Calculated properties

- orthorhombic RhOCl2 (space group Immm, no. 71): r²SCAN+rVV10 theoretical bandgap 0.00 eV
- hexagonal LaAu2Al3 (space group P6/mmm, no. 191): DFT-PBE theoretical bandgap 0.00 eV
- cubic Cs2TlAlF6 (space group Fm-3m, no. 225): DFT-HSE06 theoretical bandgap 6.78 eV
- Lu2Th2O7 (space group Fd-3m): DD-r²SCANH with spin-orbit coupling theoretical bandgap 4.69 eV
- tetragonal BeNi3S4 (space group P-4m2, no. 115): DFT-r2SCAN theoretical bandgap 0.00 eV
- cubic GdIr (space group Pm-3m, no. 221): DFT-r2SCAN theoretical bandgap 0.00 eV
- tetragonal BiOI (space group P4/nmm): DD-r²SCANH with spin-orbit coupling theoretical bandgap 2.21 eV [observed: band gap = 1.7 eV (matlockite, indirect, approximate value)]
- alpha-GeSe: DFT-HSE06 theoretical bandgap 1.34 eV [observed: band gap = 1.16 eV (orthorhombic)]
- monoclinic RbSnF3 (space group P21/m, no. 11): DFT-HSE06 theoretical bandgap 4.47 eV
- tetragonal LiBaAgS2 (space group P42/mmc, no. 131): DFT-r2SCAN theoretical bandgap 1.74 eV
- monoclinic BaBiO(BO3) (space group C2/m, no. 12): DFT-HSE06 theoretical bandgap 3.82 eV
- tetragonal CsAgI2 (space group I4/mcm, no. 140): DFT-HSE06 theoretical bandgap 3.76 eV